Within r2SCAN meta-GGA, BN (space group P63mc) (wurtzite structure, in tension along [2-1-10], other stresses relaxed) (remark: past the first instability in r2SCAN) is found to have a strain energy at 17.5% tensile strain of 355.1 meV atom⁻¹, a strain energy at 20% tensile strain of 436.2 meV atom⁻¹, a strain energy at 22.5% tensile strain of 518.8 meV atom⁻¹, a strain energy at 25% tensile strain of 601.2 meV atom⁻¹ and a strain energy at 27.5% tensile strain of 682.1 meV atom⁻¹.
TiN (space group Fm-3m, cubic) (sheared along [11-2] on (111), cell otherwise free to relax) was studied in r2SCAN meta-GGA, where its E_strain at shear strain γ = 1.4% equals 1.3 meV atom⁻¹, its E_strain at shear strain γ = 3.5% equals 8.0 meV atom⁻¹, its E_strain at shear strain γ = 7% equals 31.6 meV atom⁻¹, its E_strain at shear strain γ = 10.5% equals 70.2 meV atom⁻¹ and its E_strain at shear strain γ = 14% equals 122.7 meV atom⁻¹.
Within r2SCAN meta-GGA, ZnO (space group P63mc, hexagonal) (WZ, [0001] compression, other σij = 0) is found to have a deformation energy (10% compressive strain) of 39.7 meV atom⁻¹ and a deformation energy (12% compressive strain) of 50.7 meV atom⁻¹.
Within r2SCAN meta-GGA, SrF2 (space group Fm-3m) (fluorite-type structure, in tension along [100], other stresses relaxed) (remark: past the first instability in r2SCAN) is found to have a strain energy at 47.5% tensile strain of 953.2 meV atom⁻¹, a strain energy at 50% tensile strain of 1038.8 meV atom⁻¹, a strain energy at 52.5% tensile strain of 1125.6 meV atom⁻¹, a strain energy at 55% tensile strain of 1213.2 meV atom⁻¹, a strain energy at 57.5% tensile strain of 1301.5 meV atom⁻¹ and a strain energy at 60% tensile strain of 1390.0 meV atom⁻¹.
Within DFT (PBEsol), Co (space group P63/mmc, hexagonal) (under uniaxial strain perpendicular to (11-20), in-plane lattice parameters fixed) (remark: past the first instability in PBEsol) is found to have a strain energy at 60% tensile strain of 1139.1 meV atom⁻¹.
Within r2SCAN meta-GGA, RuSi (space group Pm-3m, cubic) (sheared along [-1-11] on (123), cell otherwise free to relax) (remark: past the first instability in r2SCAN) is found to have an E_strain at shear strain γ = 17.5% of 156.6 meV atom⁻¹, an E_strain at shear strain γ = 21% of 209.9 meV atom⁻¹ and an E_strain at shear strain γ = 24.5% of 261.8 meV atom⁻¹.
Within r2SCAN meta-GGA, CaO (space group Fm-3m, cubic) (sheared along [1-10] on (110), cell otherwise free to relax) (remark: past the first instability in r2SCAN) is found to have an E_strain at shear strain γ = 14% of 64.8 meV atom⁻¹, an E_strain at shear strain γ = 17.5% of 95.9 meV atom⁻¹, an E_strain at shear strain γ = 21% of 129.9 meV atom⁻¹, an E_strain at shear strain γ = 24.5% of 165.4 meV atom⁻¹, an E_strain at shear strain γ = 28% of 200.9 meV atom⁻¹ and an E_strain at shear strain γ = 31.5% of 235.7 meV atom⁻¹.
Within r2SCAN meta-GGA, GaSb (space group F-43m, cubic) (under [111] uniaxial tensile stress) (remark: past the first instability in r2SCAN) is found to have a strain energy at 15% tensile strain of 160.7 meV atom⁻¹, a strain energy at 16% tensile strain of 177.1 meV atom⁻¹, a strain energy at 17.5% tensile strain of 204.0 meV atom⁻¹ and a strain energy at 20% tensile strain of 245.1 meV atom⁻¹.